| formula | space group | case | method | result |
|---|---|---|---|---|
| hexagonal VPdNi | P6̄m2, #187 | - | GGA-PBEsol | wavenumber of the lowest-lying optical phonon at the Brillouin zone centre (negative if imaginary) -62.61 cm-1 |
| Ba2BeN2 | I4/mmm | +0.75% uniaxial strain along [100] | GGA-PBEsol | V/N 19.9 Å^3/atom |